Calculated properties

[optB86b-vdW] hafnium vanadium lead carbide (HfV₃Pb₂C₂) (P3m1) (remark: doubtful: it includes the strain energy of another functional's geometry): formation energy from the elements = -0.32 eV/atom
[PBEsol+D3(BJ)] Mg2GaBiO6 (R3): harmonic mean of the directional hole effective masses = 1.964 mₑ